Simulation summary

gaseous Pd(acac)2, name: bis(acetylacetonato)palladium by ωB97X-D3(BJ) => Hirshfeld charge of the palladium atom 0.66 e, Hirshfeld charge on each acetylacetonato ligand -0.33 e
reaction between HBr and Al(OH)<sub>2</sub>(OAl(OH)<sub>2</sub>(H<sub>2</sub>O))(H<sub>2</sub>O) in water yielding AlBr(OH)<sub>2</sub>(H<sub>2</sub>O) and Al(OH)<sub>3</sub>(H<sub>2</sub>O), undissociated molecules at 1 mol/L in pure water, no explicit solvent by r2SCAN-D4/SMD//B3LYP-D4 (remark: checked against only a few measurements) => reaction Gibbs energy Δ<sub>r</sub>G at 25 °C 6.9 kJ/mol
aqueous cleavage of the Sn-O bond of Sn(CH3)(OH)2-OSn(OH)2CH3 (a cluster model of a tin-oxo resist) by OH⁻, 3 further explicit waters, etchant at 1 mol/L, hydrolysis by LC-ωPBE-D3(BJ)/SMD//B3LYP-D4 (remark: this method missed its lab check; rough, as its top isn't a saddle; the metal has fewer neighbors than in many solids, so may react far more easily than its film; the metal may hold too few waters; ωB97M-V's barriers on metals are below measured ones; forms with a further bridge, which can be much lower, were left out) => largest free energy barrier at 25 °C measured from the reactants or any preceding minimum 29.8 kJ/mol, base-10 logarithm of the per-bond Eyring rate in s⁻¹ at 25 °C and an etchant concentration of 1 mol L⁻¹ 7.6
diamond cubic Si [No. 227], Cr at an interstitial site (Cr<sub>i</sub>), charge +1, spin 5/2, about Td symmetry, nucleus: Si with 4 Si at 2.33 to 2.35 Å, 4.8 Å from the atom with the most spin, mean of 4 alike by HSE06 hybrid DFT (remark: the isotropic part lacks core polarization) => eigenvalue of A(²⁹Si) closest to zero -3.16 MHz, ²⁹Si hyperfine parameter A<sub>2</sub> (principal values ordered by magnitude) -3.16 MHz, ²⁹Si HF tensor principal value A<sub>ii</sub> (largest in magnitude) -3.80 MHz